* amorphous 1:3:2 indium-gallium-zinc oxide, Zn atom (bonded to 3 O; 3.23 Å from the defect) at interstitial H (charge -1; as a hydroxyl; nearest metals Ga at 2.4 Å, Ga at 2.7 Å, Ga at 2.7 Å, Zn at 2.7 Å and Zn at 2.7 Å): r2SCAN meta-GGA (remark: not checked against measurements; a learned potential made the glass; metals trap two of the electrons, and in HSE06 such forms are almost never as stable as charge +1; includes a lasting rearrangement of the glass; without the cell's charged background, about 0.2 eV higher per unit of positive charge; with the core hole its sign may differ) initial-state Zn 1s core-level shift (CLS) from the mean Zn binding energy in the defect-free film 0.99 eV, initial-state ΔBE(Zn 1s) vs. the same atom without the defect 0.23 eV
* Ru in place of one Si atom 0.5 Å below the Si/Ti-terminated C54-TiSi2(131) surface, axes a < b < c, Ru relaxes off the site: rev-vdW-DF2 (remark: this method missed its lab check on pure metals; a host atom moved far off its site) energy to replace one silicon atom with ruthenium using the elemental solids as reservoirs 0.42 eV, solute segregation energy (zero at the corresponding site 4.6 Å deep, negative where this site is more stable) -1.00 eV
* cubic Mo (molybdenum) in Im-3m, H_i–P_Mo defect pair, 108-site supercell, pair separation 2.91 Å, 2 common host neighbors, H coordinated by 4 Mo: RPBE on rescaled r2SCAN geometries (remark: not checked against measurements) binding energy E<sub>b</sub> (positive values indicate an attractive interaction) 0.063 eV
* (101) surface of α-cristobalite SiO<sub>2</sub> with OCH<sub>3</sub> at a coverage of 4.9 nm⁻², surface O atom (bonded to H and Si; donating an H bond to S; 1.3 Å below the adsorbate-free surface's top heavy atom) beside reacted EtSH (split into C3H8S (with CH3 from the slab, with no bond to the surface) and H (on O)), surface concentration Γ = 0.61 nm⁻²: PBEsol ΔSCF on r2SCAN+rVV10 geometries (remark: its lab check passed, but had no case like this; other products may be lower) binding energy E<sub>b</sub> of the oxygen 1s level with respect to the vacuum level of the surface without adsorbates (calibrated to one measured line) 536.51 eV, O 1s CLS relative to the substrate component -0.35 eV